Computed values

crystal, space group, system, theory, remark, surface energy [J m⁻²]
Sn7Cu5, "I4mm, No. 107", (1 1 1) surface plane, DFT-r2SCAN, -, 0.47
PdCoV6, "Pm-3, No. 200", (1 0 0) surface plane, DFT-r2SCAN, -, 2.73
CdZn3Se4, Pmn21, (120) surface, r²SCAN+rVV10, -, 0.49
Sn2Cs2O3, "Pnma, No. 62", (1 0 0) surface plane, DFT-r2SCAN, -, 0.10
V47PdN24, "Cm, No. 8", (0 0 1) surface plane, DFT-r2SCAN, -, 2.92
YRbS4, "P4/nbm, No. 125", (1 1 1) surface plane, r²SCAN+rVV10, -, 0.59
alpha-CoV2O6, C2/m, (201) surface, r²SCAN+U, -, 0.61
A15 V3Ge, "Pm-3n, No. 223", (3 1 0) surface plane, DFT-r2SCAN, -, 2.36
Mg7SiN6, "Ibam, No. 72", (1 1 2) surface plane, DFT-r2SCAN, -, 1.54
Co2MnSn, Fm-3m, (311) surface, DFT-r2SCAN, -, 1.72
Zr6CuO, P-1, (201) surface, r²SCAN+rVV10, perhaps lowered by a distortion, 1.87
RuEuPrH6, "F-43m, No. 216", (1 1 0) surface plane, DFT-r2SCAN, -, 0.72
InTiHfN, "P-3m1, No. 164", (10-11) surface plane, r²SCAN+rVV10, -, 1.87
Cr2BiGdO8, "Imm2, No. 44", (1 1 0) surface plane, r²SCAN+U, -, 0.52
Pb3Zr5B, "P63/mcm, No. 193", (10-10) surface plane, DFT-r2SCAN, -, 1.23
As2TeSe2, "C2/m, No. 12", (2 0 1) surface plane, DFT-r2SCAN, -, 0.08